Computed values

formula; space group; functional; result
Al3B2As5; R3m; optB86b-vdW; average volume per atom 19.5 Å³/atom
BeCN2; I-4m2; r2SCAN+D3(BJ); average electron effective mass 0.74 m0